Calculated properties

r2SCAN gives an In atom (bonded to 6 O; 3.84 Å from the defect) at an O vacancy (charge 0; the missing O was bonded to 2 Ga and 3 Zn; nearest metals Zn at 1.7 Å, Ga at 1.7 Å, Ga at 2.3 Å, Zn at 2.4 Å and Zn at 2.5 Å) in low-density amorphous InGaZnO$_{4}$ (5.53 g/cm³) (remark: not checked against measurements; a learned potential made the glass; with the core hole its sign may differ) an initial-state In 1s binding-energy shift (relative to its element's mean in the defect-free film) of 0.21 eV and an initial-state In 1s binding-energy shift (relative to the same atom without the defect) of 0.03 eV.
r2SCAN gives an In atom (bonded to 6 O; to 5 O without the defect; 3.04 Å from the defect) at an O vacancy (charge 0; the missing O was bonded to 3 In; nearest metals In at 1.8 Å, In at 1.8 Å, In at 3.0 Å, In at 3.2 Å and In at 3.5 Å) in amorphous phase of In-Ga-Zn-O with 10:1:1 cation stoichiometry (remark: not checked against measurements; a learned potential made the glass; with the core hole its sign may differ) an initial-state In 1s binding-energy shift (relative to its element's mean in the defect-free film) of 0.15 eV and an initial-state In 1s binding-energy shift (relative to the same atom without the defect) of 0.22 eV.
r2SCAN gives an In atom (bonded to 5 O; 3.96 Å from the defect) (the lower in shift of 2 such) at an O vacancy (charge 0; the missing O was bonded to 3 In; nearest metals In at 1.9 Å, In at 2.4 Å, In at 3.1 Å, In at 3.7 Å and In at 3.8 Å) in amorphous In2O3 (remark: not checked against measurements; a learned potential made the glass; the structure isn't a minimum in HSE06; it may ionize in a larger cell; includes a lasting rearrangement of the glass; with the core hole its sign may differ) an initial-state In 1s binding-energy shift (relative to its element's mean in the defect-free film) of 0.17 eV and an initial-state In 1s binding-energy shift (relative to the same atom without the defect) of 0.04 eV.
r2SCAN predicts that an In atom (bonded to 5 O; 3.98 Å from the defect) at an O vacancy (charge 0; the missing O was bonded to 2 In, 1 Ga and 1 Zn; nearest metals In at 1.5 Å, In at 1.7 Å, Ga at 2.3 Å, Zn at 2.9 Å and Ga at 3.4 Å) in amorphous In-Ga-Zn oxide (In:Ga:Zn = 3:1:2) (remark: not checked against measurements; a learned potential made the glass; includes a lasting rearrangement of the glass; with the core hole its sign may differ) has an initial-state In 1s binding-energy shift (relative to its element's mean in the defect-free film) of -0.04 eV and an initial-state In 1s binding-energy shift (relative to the same atom without the defect) of 0.05 eV.
r2SCAN gives an In atom (bonded to 6 O; to 5 O without the defect; 3.47 Å from the defect) at interstitial H (charge -1; as H on metal; nearest metals Zn at 1.7 Å, Zn at 1.8 Å, In at 2.2 Å, Zn at 3.3 Å and Zn at 3.3 Å) in a-InZnO (In:Zn = 1:1) (remark: not checked against measurements; a learned potential made the glass; usually not the lowest form at this charge; includes a lasting rearrangement of the glass; without the cell's charged background, about 0.2 eV higher per unit of positive charge; with the core hole its sign may differ) an initial-state In 1s binding-energy shift (relative to its element's mean in the defect-free film) of 0.30 eV and an initial-state In 1s binding-energy shift (relative to the same atom without the defect) of -0.32 eV.
r2SCAN predicts that an In atom (bonded to 6 O; 3.75 Å from the defect) at an O vacancy holding one H (charge +1; as H on metal; the missing O was bonded to 2 In and 2 Zn; nearest metals In at 2.1 Å, Zn at 2.2 Å, Zn at 2.6 Å, In at 2.6 Å and Zn at 3.3 Å) in a-InZnO (In:Zn = 2:1) (remark: not checked against measurements; a learned potential made the glass; without the cell's charged background, about 0.2 eV higher per unit of positive charge; with the core hole its sign may differ) has an initial-state In 1s binding-energy shift (relative to its element's mean in the defect-free film) of 0.06 eV and an initial-state In 1s binding-energy shift (relative to the same atom without the defect) of 0.14 eV.
r2SCAN gives an In atom (bonded to 5 O; 3.13 Å from the defect) at interstitial H (charge +1; as a hydroxyl; nearest metals Zn at 2.5 Å, In at 2.6 Å, In at 2.7 Å, In at 3.1 Å and Ga at 3.2 Å) in amorphous phase of In-Ga-Zn-O with 5:1:6 cation stoichiometry (remark: not checked against measurements; a learned potential made the glass; without the cell's charged background, about 0.2 eV higher per unit of positive charge; with the core hole its sign may differ) an initial-state In 1s binding-energy shift (relative to its element's mean in the defect-free film) of 0.08 eV and an initial-state In 1s binding-energy shift (relative to the same atom without the defect) of 0.08 eV.
r2SCAN predicts that an In atom (bonded to 5 O and 1 H; to 6 O without the defect; 1.89 Å from the defect) at an O vacancy holding one H (charge -1; as H on metal; the missing O was bonded to 2 In, 1 Ga and 1 Zn; nearest metals In at 1.8 Å, In at 1.9 Å, In at 2.7 Å, In at 3.3 Å and Ga at 3.6 Å) in amorphous In-Ga-Zn oxide (In:Ga:Zn = 5:1:3) (remark: not checked against measurements; a learned potential made the glass; it may ionize in a larger cell; metals trap two of the electrons, and in HSE06 such forms are almost never as stable as charge +1; without the cell's charged background, about 0.2 eV higher per unit of positive charge; with the core hole its sign may differ) has an initial-state In 1s binding-energy shift (relative to its element's mean in the defect-free film) of 0.50 eV and an initial-state In 1s binding-energy shift (relative to the same atom without the defect) of 0.12 eV.
r2SCAN predicts that an In atom (neighbours O at 2.05, 2.10, 2.10, 2.14 and 2.26 Å; nearest metal In at 3.07 Å; 2.22 Å from the defect) at an O vacancy (charge +2; the missing O was bonded to 3 In and 1 Zn; nearest metals In at 2.2 Å, In at 2.2 Å, In at 2.4 Å, Zn at 2.9 Å and In at 3.6 Å) in amorphous phase of In-Ga-Zn-O with 2:1:1 cation stoichiometry (remark: not checked against measurements; a learned potential made the glass; includes a lasting rearrangement of the glass; without the cell's charged background, about 0.2 eV higher per unit of positive charge; with the core hole its sign may differ) has an initial-state In 1s binding-energy shift (relative to its element's mean in the defect-free film) of 0.53 eV and an initial-state In 1s binding-energy shift (relative to the same atom without the defect) of 0.57 eV.
r2SCAN gives an In atom (neighbours O at 2.00, 2.05, 2.08 and 2.14 Å; nearest metal Zn at 2.86 Å; 2.61 Å from the defect) at interstitial H (charge +1; as a hydroxyl; nearest metals In at 2.6 Å, In at 2.7 Å, In at 2.8 Å, Ga at 2.8 Å and In at 3.0 Å) in amorphous phase of In-Ga-Zn-O with 3:1:1 cation stoichiometry (remark: not checked against measurements; a learned potential made the glass; without the cell's charged background, about 0.2 eV higher per unit of positive charge; with the core hole its sign may differ) an initial-state In 1s binding-energy shift (relative to its element's mean in the defect-free film) of 0.32 eV and an initial-state In 1s binding-energy shift (relative to the same atom without the defect) of 0.46 eV.